At the DFT-PBE level, a (001)-oriented rock salt YSb surface (film 12.2 angstroms in thickness) shows a density of electronic states g(E) within roughly 0.2 eV on either side of the Fermi level of 0.136 states/eV per atom. According to DFT (r2SCAN), PdNiGaAs (Pmn2<sub>1</sub>, #31) has a unit-cell edge length a of 3.480 Å, a cell parameter along the b axis of 5.653 Å, a unit-cell parameter c of 6.061 Å, a calculated density of 8.628 g/cm3, a nearest-neighbor distance averaged over all atoms of 2.399 Å and a closest atom–atom distance of 2.383 Å. According to DFT-PBE, In5Ga3N8 (P-4) (remark: doubtful: the gap is so narrow that the bands may be crossed or inverted) has a calculated band gap of 0.08 eV. According to DFT-PBE, In<sub>5</sub>GaPSb<sub>4</sub>As (Cm, #8) has a Sb–neighbour distance averaged over the 4 closest atoms of 2.829 Å and an As–neighbour distance averaged over the 4 closest atoms of 2.669 Å. According to DFT-PBEsol, a (11-20)-oriented KMgAs surface (P6<sub>3</sub>mc, #186) (film 6.7 angstroms in thickness) has an electron affinity of 3.05 eV. At the DFT-PBEsol level, a (100)-oriented TiCoNiSi<sub>2</sub> surface (I-4m2, #119) (film 5.4 angstroms in thickness) shows a surface energy γ of 2.58 J m-2. At the DFT-PBE level, the (11-20) surface of Ti4C3N (R-3m) (6.1 Å film) shows a nearest-neighbor distance averaged over all atoms of 2.005 Å, a slab thickness between the outermost nuclei of 4.537 Å and a closest atom–atom distance of 1.978 Å. At the DFT-PBE level, neutral antisite Al on the vanadium sublattice (Al<sub>V</sub>) (5-fold site) in AlVC<sub>2</sub> (P3m1, #156) (cell size N<sub>atoms</sub> = 32) shows a density of electronic states g(E) within roughly 0.4 eV on either side of the Fermi level of 0.172 states/eV per atom.